Calculated properties

Al₂CuCoRu₂ (Cmmm); WC (remark: doubtful: it includes the strain energy of another functional's geometry); heat of formation: -0.26 eV atom⁻¹
AlGaScN₃ (Imm2), (0 1 0) slab, film thickness 8.7 Å; GGA-PBEsol; mean nearest-neighbour (NN) spacing: 2.071 Å; z_max − z_min of the slab's atomic positions: 6.517 Å; shortest interatomic contact: 2.034 Å
Zn₁₇Lu₂ (R3̄m), Ga-on-Zn substitution (10-fold site), 1 in every 34 substituted; PET-OMAD-S (machine-learned potential); energy of substitution: 0.20 eV
L10 NiPt (P4/mmm); GGA-PBEsol; compression modulus: 251 GPa
GaInAsSb (P3m1), (112̄0) slab, film thickness 8.5 Å; GGA-PBEsol; valence band maximum below the vacuum level: 4.80 eV
WZrC (P3m1), (112̄0) slab, film thickness 7.8 Å; GGA-PBE; electronic density of states near the Fermi level (within about 0.2 eV): 0.692 states/eV per atom
AlInGa4Se3S3 (Cm); r²SCAN+D3(BJ); mean atomic volume: 23.8 Å³/atom
Al₃Ga₃AsP₂Sb₃ (P31m); PBE+D3(BJ); calculated bandgap: 0.31 eV
Lu₄P₂S₃ (P6̄m2), Ge-on-P substitution (site 2 of 2), 1 in every 6 substituted; GGA-PBE (remark: doubtful); M_tot per cell: 0.407 μ_B; highest spin magnetic moment among all atomic sites: 0.043 μ_B
Cs₂O (R3̄m), (112̄0) slab, film thickness 6.4 Å; PBE0@PBE; calculated bandgap: 2.56 eV; vs experimental value: Cs2O (R-3m): band gap = 2.1 eV (n-type, approximate)
w-BN (P63mc), O substituting for N, 1 in 18; r²SCAN+D4 (remark: doubtful: it includes the strain energy of another functional's geometry); energy of substitution: 3.48 eV
Mn (Fm3̄m); SCAN; electronic density of states near the Fermi level (within about 0.4 eV): 1.276 states/eV per atom
InBiS₃, Ge-on-In substitution in a sheet, 1 in every 7 substituted; HSE06@PBE; calculated energy gap between occupied and unoccupied states: 0.782 eV; M_tot per cell: 1 μ_B; highest spin magnetic moment among all atomic sites: 0.149 μ_B
ordered InSe₀.₅S₀.₅ (Cm), 2D sheet, 1-layer slab; r²SCAN+D3(BJ); cleavage energy: 0.39 J m-2
L12 Al₃Ta, Cu-on-Al substitution, 1 in every 24 substituted; LDA (remark: doubtful: it includes the strain energy of another functional's geometry); energy of substitution: -0.45 eV
ordered W₀.₂₅Mo₀.₇₅S₂ (Pm); LDA; mean atomic volume: 17.1 Å³/atom
GeSb₂Te₄, Bi-on-Sb substitution (site 1 of 2) in a sheet, 1 in every 8 substituted; WC (remark: doubtful); CBM depth below vacuum: 4.34 eV
YTaW4 (F-43m), Mo substituting for Ta, 1 in 4; revTPSS (remark: doubtful: it includes the strain energy of another functional's geometry); energy of substitution: 0.86 eV
FeCo, (010) surface slab, ~12 Å thick ({110} of the parent cubic lattice); GGA-PBEsol; magnetization M: 2.19 μB/atom
ordered In₀.₅Ga₀.₅S (P6₃mc), 2D sheet, 3-layer stack; LDA (remark: doubtful); CBM depth below vacuum: 5.57 eV
Zn5SSe3Te (Imm2), neutral Se vacancy (site 2 of 3), 30-atom cell, from the pure elements; r²SCAN; ΔEf: 4.03 eV
WSeTe (Pnnm); rev-vdW-DF2; unit-cell edge length a: 5.889 Å; b-axis lattice constant: 13.77 Å; c: 3.418 Å
MgCaAsBr (Pmm2), P-on-As substitution, 1 in every 8 substituted; GGA-PBE; energy of substitution: -0.06 eV
CO2 (P3121); GGA-PBEsol; unit-cell edge length a: 4.022 Å; c: 4.585 Å; volumetric mass density: 3.413 g/cm³; mean nearest-neighbour (NN) spacing: 1.393 Å; shortest interatomic contact: 1.393 Å; vs experimental value: CO2 (solid, Pa-3): density = 1530 kg/m³ (194 K)
open-framework Si (Si24); r²SCAN; calculated bandgap: 0.73 eV; vs experimental value: band gap = 1.35 eV (Si24, quasi-direct)
Mg3ZnO4 (P4/mmm), (110) surface, 4.3 Å film; rigid-ion Morse (force field); surface formation energy: 1.07 J m-2
Sn₄PbTe₅ (I4/mmm), (1 1 0) slab, film thickness 9.7 Å; GGA-PBE; surface formation energy: 0.16 J m-2
ordered Sn₀.₂Si₀.₈C (I4̄m2), B-on-C substitution (site 3 of 3), doped with 10% boron; GGA-PBE (remark: doubtful); M_tot per cell: 0.490 μ_B; highest spin magnetic moment among all atomic sites: 0.098 μ_B
ordered Cs₀.₅K₀.₅ (P4/mmm), (1 1 0) slab, film thickness 12.2 Å; MS2; electron work function: 2.18 eV
ordered ZnSe₀.₂Te₀.₈ (I4̄), (1 0 0) slab, film thickness 9.5 Å; GGA-PBE (remark: doubtful: it includes the strain energy of another functional's geometry); surface formation energy: 0.50 J m-2
Cr₂ICl₂Br₃, 2D sheet; LDA; harmonic mean of the directional hole effective masses: 3.626 m0; highest spin magnetic moment among all atomic sites: 3.156 μ_B
VPBr (P3m1), 2D sheet, 1-layer slab; PBE+D3(BJ); heat of formation: -0.30 eV atom⁻¹